Simulation summary

| Crystal | Symmetry | Case | Functional | Remark | E_form [eV] |
|---|---|---|---|---|---|
| TlBiS2 | R-3m | neutral Bi vacancy, under +1.5% of biaxial strain in the (0001) plane, 28-atom cell, from the pure elements | DFT-PBE | - | 3.34 |
| MgSn2Br6 | P-31m | neutral Mg-on-Sn antisite, 27-atom cell, from the pure elements | DFT-PBEsol | - | -2.06 |
| Sn5Si7 | P1 | neutral Si vacancy (site 5 of 7), 24-atom cell, Sn-rich | DFT (LDA) | doubtful: it includes the strain energy of another functional's geometry | 2.17 |
| zinc-blende gallium bismuthide | - | neutral Ga antisite on the Bi site, 32-atom cell, Ga-rich growth conditions | PBE+D3 | doubtful: it includes the strain energy of another functional's geometry | 0.55 |